Computed values

## amorphous organosilicate dielectric (SiCOH) averaging 0.67 methyl groups per silicon atom (simulated as Si27C18O45H54), reaction Si-O + HBr → Si-Br + H-O of one molecule with one Si-O bond, one site picked for a low-lying TS, d(Si–O) = 1.63 Å, ∠Si–O–Si = 140°, attacked Si bound to 3 O + 1 C, leaving O to 2 Si
transition-state theory on r2SCAN+rVV10 results
remark: not checked against measurements; the glass is a bond-switching model; rough, as the saddle's unstable mode wasn't resolved; no tunnelling or back reaction
log10 of the prefactor in s⁻¹ (including the zero-point term, 25 °C): 10.2
log10 of the rate constant in s⁻¹ (once the molecule is beside the bond, 400 °C): 2.0
log10 of the rate per bond in s⁻¹ (in equilibrium with the gas at 1 bar, 400 °C): -2.2
log10 of the prefactor in s⁻¹ (including the zero-point term, 400 °C): 10.9
log10 of the rate constant in s⁻¹ (once the molecule is beside the bond, 900 °C): 6.0
log10 of the rate per bond in s⁻¹ (in equilibrium with the gas at 1 bar, 900 °C): 0.9

## a-SiCN:H (39 at.% H, Si36N22C28H54), reaction Si-C + NH3 → Si-NH2 + H-C of one molecule with one Si-C bond, for one 1.92 Å Si–C bond selected for low transition-state energy, attacked Si coordinated by 2 N and 2 C, leaving C by 1 H and 3 Si, at 93°, 102° and 146° to the breaking bond
transition-state theory on r2SCAN+rVV10 results
remark: not checked against measurements; the glass is a bond-switching model; no tunnelling or back reaction
log10 of the prefactor in s⁻¹ (including the zero-point term, 900 °C): 10.5

## a-SiO2 (1 OH per 6 Si, Si36O75H6 supercell), reaction Si-O + H2 → Si-H + H-O of one molecule with one Si-O bond, for one representative 1.61 Å Si–O bond, attacked Si coordinated by 4 O, leaving O by 2 Si, Si–O–Si angle 134°
transition-state theory on r2SCAN+rVV10 results
remark: not checked against measurements; the glass is a bond-switching model; no tunnelling or back reaction
log10 of the prefactor in s⁻¹ (including the zero-point term, 900 °C): 9.8

## hydrogenated amorphous silicon carbide (SiC:H) with 42% H (modelled as Si40C44H60), reaction Si-H + NH3 → Si-NH2 + H2 of one molecule with one Si-H bond, at one 1.49 Å bond picked as typical, with the attacked Si bonded to 1 H, 2 C and 1 Si, and the leaving H to 1 Si
transition-state theory on r2SCAN+rVV10 results
remark: not checked against measurements; the glass is a bond-switching model; no tunnelling or back reaction
log10 of the prefactor in s⁻¹ (including the zero-point term, 25 °C): 13.7
log10 of the rate constant in s⁻¹ (once the molecule is beside the bond, 400 °C): -2.5
log10 of the rate per bond in s⁻¹ (in equilibrium with the gas at 1 bar, 400 °C): -8.3
log10 of the prefactor in s⁻¹ (including the zero-point term, 400 °C): 12.4
log10 of the rate constant in s⁻¹ (once the molecule is beside the bond, 900 °C): 3.5
log10 of the rate per bond in s⁻¹ (in equilibrium with the gas at 1 bar, 900 °C): -2.3

## hydrogen-free silicon oxycarbide glass with 9 atomic percent carbon (simulated as Si42C10O64), reaction Si-O + NH3 → Si-NH2 + H-O of one molecule with one Si-O bond, for one representative 1.61 Å Si–O bond, attacked Si coordinated by 4 O, leaving O by 2 Si, Si–O–Si angle 129°
transition-state theory on r2SCAN+rVV10 results
remark: not checked against measurements; the glass is a bond-switching model; the attacked bond doesn't fully break; no tunnelling or back reaction
log10 of the prefactor in s⁻¹ (including the zero-point term, 900 °C): 10.7

## a-SiOCN (11 at.% H, Si40O40N18C10H14 supercell), reaction Si-O + H2 → Si-H + H-O of one molecule with one Si-O bond, at one 1.68 Å bond picked for a low transition state, with the attacked Si bonded to 2 O, 1 N and 1 C, and the leaving O to 2 Si at an angle of 153° to the bond
transition-state theory on r2SCAN+rVV10 results
remark: not checked against measurements; the glass is a bond-switching model; no tunnelling or back reaction
log10 of the prefactor in s⁻¹ (including the zero-point term, 25 °C): 11.2
log10 of the rate constant in s⁻¹ (once the molecule is beside the bond, 400 °C): -2.6
log10 of the rate per bond in s⁻¹ (in equilibrium with the gas at 1 bar, 400 °C): -6.6
log10 of the prefactor in s⁻¹ (including the zero-point term, 400 °C): 11.1
log10 of the rate constant in s⁻¹ (once the molecule is beside the bond, 900 °C): 3.0
log10 of the rate per bond in s⁻¹ (in equilibrium with the gas at 1 bar, 900 °C): -1.0

## amorphous Si2N2O, reaction Si-O + NH3 → Si-NH2 + H-O of one molecule with one Si-O bond, at one 1.63 Å bond picked for a low transition state, with the attacked Si bonded to 3 O and 1 N, and the leaving O to 2 Si at an angle of 120° to the bond
transition-state theory on r2SCAN+rVV10 results
remark: not checked against measurements; a learned potential made the glass; the attacked bond doesn't fully break; no tunnelling or back reaction
log10 of the prefactor in s⁻¹ (including the zero-point term, 900 °C): 13.6

## fluorosilicate glass (SiOF) with 7% F (modelled as Si36F8O68), reaction Si-O + H2 → Si-H + H-O of one molecule with one Si-O bond, at one 1.62 Å bond picked for a low transition state, with the attacked Si bonded to 1 F and 3 O, and the leaving O to 2 Si at an angle of 135° to the bond
transition-state theory on r2SCAN+rVV10 results
remark: not checked against measurements; the glass is a bond-switching model; no tunnelling or back reaction
log10 of the prefactor in s⁻¹ (including the zero-point term, 900 °C): 8.8